First-principles data

| Formula | Space group | Case | Theory | Remark | Result |
|---|---|---|---|---|---|
| monoclinic B₂Ba₂CaO₆ | No. 12 | substitutional Si impurity at the B site, under the most favorable growth conditions for the defect | r2SCAN with HSE06 band edges | - | formation energy with Fermi level at valence band top (charge +1) -1.34 eV; formation energy with Fermi level at valence band top (charge 0) 2.25 eV; formation energy with Fermi level at valence band top (charge -1) 6.05 eV |
| orthorhombic sodium monophosphide | No. 19 | substitutional S impurity at the P site, Wyckoff position 4a at (0.15, 0.18, 0.12), chemical potentials most favourable to the defect | r2SCAN with HSE06 band edges | - | formation energy with Fermi level at valence band top (charge +1) 1.31 eV; formation energy with Fermi level at valence band top (charge 0) 1.95 eV; formation energy with Fermi level at valence band top (charge -1) 2.97 eV |
| hexagonal O₂₂Sn₅W₈ | No. 176 | Sn-site vacancy, Wyckoff 4f, x = 1/3, y = 2/3, z = 0.07, chemical potentials most favourable to this defect | r2SCAN with HSE06 band edges | - | formation energy with Fermi level at valence band top (charge -2) 4.33 eV |
| α-tin(II) selenide | No. 62 | substitutional Tm impurity at the Sn site, under the most favorable growth conditions for the defect | r2SCAN+rVV10 with HSE06 band edges | further charges may be stable | formation energy with Fermi level at valence band top (charge +1) 0.52 eV; formation energy with Fermi level at valence band top (charge 0) 1.55 eV |
| Ga2AlN3 | Imm2 | Al on Ga's site, in the growth that favours it most | r2SCAN with HSE06 band edges | - | formation energy with Fermi level at valence band top (charge 0) -0.04 eV |
| Mg2Si2AsP3 | C2 | Si vacancy, in the growth that favours it most | r2SCAN with HSE06 band edges | further charges may be stable | formation energy with Fermi level at valence band top (charge -4) 10.94 eV |
| triclinic hafnium zirconate | No. 2 | interstitial O, under the most favorable growth conditions for the defect | r2SCAN with HSE06 band edges | - | formation energy with Fermi level at valence band top (charge +2) 1.03 eV; formation energy with Fermi level at valence band top (charge +1) 1.74 eV; formation energy with Fermi level at valence band top (charge 0) 2.74 eV; formation energy with Fermi level at valence band top (charge -1) 5.38 eV; formation energy with Fermi level at valence band top (charge -2) 7.44 eV |
| tausonite (strontium titanium oxide) | - | substitutional Ru impurity at the Sr site, under the most favorable growth conditions for the defect | r2SCAN with HSE06 band edges | further charges may be stable; The perfect crystal gains by a distortion that a defect or a carrier set off in the larger supercell, so it is probably unstable at 0 K, and these numbers are for the undistorted form | formation energy with Fermi level at valence band top (charge -2) 8.82 eV |